DFT results

Task: estimate the r2SCAN+rVV10 result for one H2O molecule in standard-density a-SiO2 network prepared by the bond-switch technique (at one cell's bottleneck, in a ring of 7 Si and 7 O atoms, centred 2.37 Å from the nearest atom of the undisturbed glass, closest contact H to O 1.72 Å) (remark: not checked against measurements; the glass is a bond-switching model).
Answer: activation energy for permeation, from the gas phase to the top of the easiest path through the glass 0.08 eV, overall diffusion barrier along the optimal minimum-energy path (MEP) through the glass, referenced to the lowest-energy site 0.70 eV and ZPVE contribution to the permeation energy barrier 0.11 eV